When Co substituting for Ni in CuNiO2 (space group P63/mmc, no. 194) (1 out of 8) is calculated with GGA-PBEsol, the density of states within about 0.4 eV of the Fermi level is 0.466 states/eV per atom, the spin polarisation near the Fermi level is 65.49 %, the net spin moment of the cell is 6.741 μB and the largest spin moment on one atom is 0.848 μB. We ran HSE12s on a neutral Cu-site vacancy (site 1 of 2) in AuCu3 (space group I4/mmm, no. 139) (supercell of 32 atoms) and found that its density of states within about 0.4 eV of the Fermi level is 0.232 states/eV per atom. When Ta2FeIr2NiZn2 (space group P-4m2) is calculated with r2SCAN meta-GGA, the density of states within about 0.4 eV of the Fermi level is 0.435 states/eV per atom. We ran r2SCAN meta-GGA on a neutral Zn-on-Mg antisite in MgZn4 (space group C2/m) (30-atom cell) and found that its density of states within about 0.4 eV of the Fermi level is 0.289 states/eV per atom. When BaSi (space group Pnma) is calculated with HSE06 hybrid DFT, the density of states within about 0.4 eV of the Fermi level is 0.229 states/eV per atom. When neutral Ru on the Cu site (site 3 of 3) in RuCu3Zn4 (space group P4/mmm, no. 123) (supercell of 32 atoms) is calculated with r²SCAN+SOC, the density of states within about 0.4 eV of the Fermi level is 0.368 states/eV per atom. When YNb2Ge2 (space group Fmmm, no. 69) is calculated with r2SCAN meta-GGA, the density of states within about 0.4 eV of the Fermi level is 0.307 states/eV per atom. When a neutral Mo-on-Ti antisite (next to 11 Mo and 3 Ti) in Ti3Mo13 (space group Amm2) (32-atom cell) is calculated with MS1, the density of states within about 0.4 eV of the Fermi level is 0.576 states/eV per atom. We ran r2SCAN meta-GGA on Cr substituting for Fe (site 1 of 2) in Fe3Pt4Cu (space group P4/mmm) (8.33% Cr) and found that its density of states within about 0.4 eV of the Fermi level is 0.619 states/eV per atom, its spin polarisation near the Fermi level is -38.62 %, its net spin moment of the cell is 43.87 μB and its largest spin moment on one atom is 3.364 μB. We ran DFT-LDA on a neutral Nb-on-V antisite in Ta2NbVN4 (space group Pmm2) (32-atom cell) and found that its density of states within about 0.4 eV of the Fermi level is 0.153 states/eV per atom. We ran HSE06 hybrid DFT on a neutral Mo-site vacancy (site 7 of 8) in Ta3WMo8 (space group P1, no. 1) (supercell of 24 atoms) and found that its density of states within about 0.4 eV of the Fermi level is 0.500 states/eV per atom. We ran HSE06 hybrid DFT on a neutral Ag vacancy (next to 3 Ag, 1 S and 2 Te) in Ag2TeS (space group Cmc21) (32-atom cell) and found that its density of states within about 0.4 eV of the Fermi level is 0.111 states/eV per atom. When a neutral Te-site vacancy (next to 6 Y) in CaY2Te3 (space group P-3m1, no. 164) (supercell of 24 atoms) is calculated with HISS, the density of states within about 0.4 eV of the Fermi level is 0.422 states/eV per atom. We ran optB88-vdW on Mo substituting for Zr (3-fold site) in Zr3C2Sn (space group P63/mmc) (1 in 18) and found that its density of states within about 0.4 eV of the Fermi level is 0.346 states/eV per atom. When Al substituting for Ge in GeSi4C4Sn (space group Cm) (1 in 5) is calculated with r2SCAN meta-GGA, the density of states within about 0.4 eV of the Fermi level is 0.086 states/eV per atom. We ran HSE06 hybrid DFT on a neutral Ag-site vacancy in CaAg2IrF8 (space group P2/m, no. 10) (supercell of 36 atoms) and found that its density of states within about 0.4 eV of the Fermi level is 0.136 states/eV per atom, its spin polarisation near the Fermi level is -71.61 %, its net spin moment of the cell is 4 μB and its largest spin moment on one atom is 0.639 μB. When Mo substituting for Au in β-Ti3Au (1 out of 8) is calculated with r²SCAN+SOC, the density of states within about 0.4 eV of the Fermi level is 1.136 states/eV per atom. When a neutral La-site vacancy (12-fold site) in La5Pd2Au (space group I4/mcm, no. 140) (supercell of 32 atoms) is calculated with GGA-PBEsol, the density of states within about 0.4 eV of the Fermi level is 1.143 states/eV per atom. When Ru substituting for Ir in Ir4InSe8 (space group I-4m2) (1 in 8) is calculated with HSE06 hybrid DFT, the density of states within about 0.4 eV of the Fermi level is 0.167 states/eV per atom. When a neutral Pd-site vacancy (site 2 of 5) in TiPd14Sn (space group P4/mmm, no. 123) (supercell of 32 atoms) is calculated with HISS, the density of states within about 0.4 eV of the Fermi level is 0.578 states/eV per atom. When Hf3TaS2Te6 (space group P2/m, no. 10) is calculated with rVV10, the density of states within about 0.4 eV of the Fermi level is 0.418 states/eV per atom, the shear modulus (Hill average) is 19.84 GPa, the Young's modulus (Hill average) is 48.70 GPa, the highest zone-centre vibration of the computed cell is 279.2 cm⁻¹ and the Poisson's ratio (Hill average) is 0.227. We ran r²SCAN+SOC on Pd substituting for Mo in γ-MoC (space group P-6m2) (1 in 18) and found that its density of states within about 0.4 eV of the Fermi level is 0.273 states/eV per atom. When P substituting for C in Ta3AlC2 (space group P63/mmc) (1 in 16) is calculated with HSE06 hybrid DFT, the density of states within about 0.4 eV of the Fermi level is 0.178 states/eV per atom. We ran HSE06 hybrid DFT on Si7C (space group Pm, no. 6) and found that its density of states within about 0.4 eV of the Fermi level is 0.040 states/eV per atom.